| crystal | space group | theory | remark | result | experiment |
|---|---|---|---|---|---|
| HgSiPH | P3m1 | r²SCAN+rVV10 shifted to the HSE06 gap | - | index of refraction at 589 nm for light polarized perpendicular to the c-axis 4.41; c-axis refractive index at 589 nm 2.87 | - |
| K3Bi5Cu2S10 | Pnnm | r²SCAN shifted to the HSE06 gap + spin-orbit coupling | - | calculated E_onset − Eg 0.09 eV; photon energy hν at the 10 per micron onset of direct absorption 2.17 eV; α at 589 nm (direct transitions only) 5.9 per μm; ideal solar cell efficiency η (thickness L = 0.5 μm, direct absorption) 29.7 % | - |
| HgBePO4 | Pna2_1 | r²SCAN | - | distance between the nearest phosphorus and oxygen atoms 1.53 angstrom; distance between the nearest beryllium and oxygen atoms 1.60 angstrom; distance between the nearest mercury and oxygen atoms 2.41 angstrom | - |
| ordered HfGe0.5Si0.5 | P2_1/m | r²SCAN | - | unscreened intraband plasma energy 2.74 eV; minimum Drude plasma frequency over polarization directions 2.58 eV; lowest-energy plasmon 18.65 eV; opaque-surface solar absorptance α_sol 45 %; visible light transmittance of a 10 nm film 26 %; spectral extent of optical hyperbolicity 0.00 eV | - |
| Nd2Ni5B4 | C2/m | r²SCAN | metallic, and in good metals electrons carry most of the heat | K/G 2.09; longitudinal acoustic velocity 5.80 km/s; shear wave velocity 3.14 km/s; mean sound speed 3.50 km/s; Debye temperature TD 451 K; minimum phonon thermal conductivity 1.3 W/mK | - |
| Au2Be | I4/mmm | r²SCAN | - | R at λ = 450 nm 58 %; R at λ = 550 nm 84 %; R at λ = 633 nm 89 %; R at λ = 650 nm 90 % | - |
| PdAgAuIn | F-43m | r²SCAN | - | DOS at EF with SOC 0.31 per eV per atom | - |
| tetragonal Ba2YCu3O6 | P4/mmm | HSE06 | - | calculated E_gap 2.3 eV | optical gap 1.7 eV (charge-transfer gap, approximate) |